Q: What does r²SCAN give for Mg₃ZrTa₂Zn₃Sn₃ (space group #2)?
A: The volume is 19 Å³ per atom.